Simulation summary

formula  space group  system  functional  result
YRuP  P-62m, no. 189  -  HSE06  density of electronic states g(E) within roughly 0.4 eV on either side of the Fermi level 0.215 states/eV per atom
BaAg2GeS4(0 0 1) slab  I222, no. 23  4.0 Å film  PET-OMat-S (machine-learned potential)  surface energy 0.3 J/m^2
VPdS2(11-20) slab  P-6m2, no. 187  6.1 Å film  HSE06  calculated electronic band gap 0.0 eV
La3FeAl3Si2  P31m  Ge substituting for Si, 1 in 6  r²SCAN+rVV10  density of electronic states g(E) within roughly 0.4 eV on either side of the Fermi level 0.512 states/eV per atom